We ran r2SCAN+rVV10 on CaTh2N3F (R-3m, no. 166) and found that its elastic shear modulus is 57 GPa and its E is 151 GPa.
We ran r2SCAN+D4 on Bi6MoO9Cl6 (C2/m, no. 12) and found that its elastic shear modulus is 29 GPa and its E is 72 GPa.
When Sc2FeCo3 (R-3m, no. 166) is calculated with DFT (r2SCAN), the elastic shear modulus is 42 GPa and the E is 115 GPa.
We ran DFT (r2SCAN) on Ni2Ge (P-62m) and found that its elastic shear modulus is 59 GPa and its E is 160 GPa.
We ran r2SCAN+rVV10 on K3NaSn4O6 (R3, no. 146) and found that its elastic shear modulus is 21 GPa and its E is 51 GPa.
We ran DFT (r2SCAN) on silver nickelate (AgNiO2) (C2/m, no. 12) and found that its elastic shear modulus is 25 GPa and its E is 70 GPa.
When BaPt63 (Fm-3m) is calculated with DFT (r2SCAN), the elastic shear modulus is 51 GPa and the E is 144 GPa.
When ThMgCu4 (F-43m, no. 216) is calculated with DFT (r2SCAN), the elastic shear modulus is 41.9 GPa and the E is 111 GPa.
We ran r2SCAN+U on Al3VO6 (Pc, no. 7) and found that its elastic shear modulus is 126 GPa and its E is 323 GPa.
We ran DFT (r2SCAN) on Zr2Ti3Si4 (P41212, no. 92) and found that its elastic shear modulus is 109 GPa and its E is 263 GPa.
When Li6UZr2N6 (P-31m, no. 162) is calculated with DFT (r2SCAN), the elastic shear modulus is 94 GPa and the E is 228 GPa.
We ran DFT (r2SCAN) on Cu3Sc2InO6 (P63/mcm) and found that its elastic shear modulus is 43 GPa and its E is 118 GPa.
When K2PtAg3 (P63/mmc, no. 194) is calculated with r2SCAN+rVV10, the elastic shear modulus is 26 GPa and the E is 67 GPa.
When ZrTa2O7 (Pnna, no. 52) is calculated with DFT (r2SCAN), the elastic shear modulus is 69 GPa and the E is 179 GPa.
We ran DFT (r2SCAN) on Li2Mg11Cd4Ge2Te18 (C222, no. 21) and found that its elastic shear modulus is 8 GPa and its E is 24 GPa.
We ran DFT (r2SCAN) on TlZnScSe3 (R3m, no. 160) and found that its elastic shear modulus is 26 GPa and its E is 67 GPa.